[RPBE//rev-vdW-DF2] reaction Mo((CH3)3CN)2(N(CH3)2)2* → Mo((CH3)3CN)2(CH3NCH2)(N(CH3)2)* + H* on Mo(110) precovered with 24.0 B per nm², 1.75 nm² surface supercell (remark: the barrier may be too high, as the path starts above the reactants' lowest state; the search may have missed a lower arrangement of the layer): reaction barrier measured from the adsorbed reactant = 1.65 eV, Ea,rev (from separately adsorbed products) = 0.97 eV, TS energy vs. gas-phase reactant = 0.60 eV
[RPBE//rev-vdW-DF2] reaction CH3O* → HCHO* + H* on Si-terminated ZrSi2(021) (axes c < a < b): reaction barrier measured from the adsorbed reactant = 1.81 eV
[rev-vdW-DF2] conversion of the ring species cyclo[C(CHCH3)CHCHCHCH]* to cyclo[C(CHCH2)CHCHCHCH]* with release of H* onto Ru(10-11) (remark: this method missed its lab check): reaction barrier measured from the adsorbed reactant = 0.32 eV, TS energy vs. gas-phase reactant = -3.66 eV
[RPBE//rev-vdW-DF2] the reaction SiI2CH2CHCH2* → CH2CHCH2* + SiI2* on Co/Si-terminated CoSi(100) (remark: a pose with a barely broken bond is lower; close to its periodic image, so may depend on the cell's size): reaction barrier measured from the adsorbed reactant = 0.77 eV
[optB88-vdW//rev-vdW-DF2] *CH3OH → *CH3O + *H on t-WSi2(112) (tetragonal phase, Si-terminated) (remark: the same calculation in rev-vdW-DF2 missed its lab check): reaction barrier measured from the adsorbed reactant = 0.42 eV, TS energy vs. gas-phase reactant = -0.30 eV
[RPBE//rev-vdW-DF2] reaction cyclo[C(CH3)(O)CHCHCHCH]* → (MeCp)* + O* on Ir(111): reaction barrier measured from the adsorbed reactant = 1.02 eV
[r2SCAN+rVV10//rev-vdW-DF2] Al(CH3)ClF* → Al(CH3)F* + Cl* on the Al-terminated Al3Ta(110) surface (remark: the same calculation in rev-vdW-DF2 missed its lab check): reaction barrier measured from the adsorbed reactant = 0.60 eV, TS energy vs. gas-phase reactant = -1.66 eV
[optB88-vdW//rev-vdW-DF2] H-transfer step from adsorbed HCOO to the Cu(111) surface, HCOO* → CO2* + H* (remark: the same calculation in rev-vdW-DF2 missed its lab check): reaction barrier measured from the adsorbed reactant = 1.14 eV
[optB88-vdW//rev-vdW-DF2] loss of one H atom from adsorbed CH3CH2CH2 to the Ni/Si-terminated NiSi(111) surface, leaving CH3CH2CH* and H* (remark: the same calculation in rev-vdW-DF2 missed its lab check; the barrier may be too low, as DFT didn't follow the whole path): reaction barrier measured from the adsorbed reactant = 1.42 eV
[RPBE//rev-vdW-DF2] elementary step SiI2N(CH3)2* → N(CH3)2* + SiI2* over the Si termination of hexagonal MoSi2(10-11) (remark: the barrier may be too low, as DFT didn't follow the whole path): reaction barrier measured from the adsorbed reactant = 0.35 eV
[optB88-vdW//rev-vdW-DF2] CH2C* dissociation into CH2* and C* on the Al-terminated RuAl(100) surface (remark: the same calculation in rev-vdW-DF2 missed its lab check): reaction barrier measured from the adsorbed reactant = 1.62 eV
[optB88-vdW//rev-vdW-DF2] SiN(a) → N(a) + Si(a) on the NbSi2(10-12) surface terminated by Si (remark: the same calculation in rev-vdW-DF2 missed its lab check): reaction barrier measured from the adsorbed reactant = 1.03 eV
[RPBE//rev-vdW-DF2] elementary step CH3C(CH2)NC(CH3)NC(CH2)CH3* → CH3C(CH2)NC(CH3)NCCH3* + CH2* on Ni-terminated δ-phase Ni2Si(100) (b < a < c setting): reaction barrier measured from the adsorbed reactant = 1.42 eV
[RPBE//rev-vdW-DF2] dissociation of adsorbed PH into adsorbed H and P on Rh(111) (remark: the saddle is mainly another motion than the bond's breaking): reaction barrier measured from the adsorbed reactant = 0.33 eV
[RPBE//rev-vdW-DF2] decomposition of the HF adsorbate to F and H adatoms on silicon-terminated TaSi2(10-12): reaction barrier measured from the adsorbed reactant = 0.40 eV, TS energy vs. gas-phase reactant = 0.33 eV
[optB88-vdW//rev-vdW-DF2] CH3CH(CH2)CH3 transfer from Al(CH3CH(CH2)CH3)3Cl* to the Al/Co-terminated CoAl(110) surface to give Al(CH3CH(CH2)CH3)2Cl* and CH3CH(CH2)CH3* (remark: the same calculation in rev-vdW-DF2 missed its lab check; an earlier saddle may be higher): reaction barrier measured from the adsorbed reactant = 0.59 eV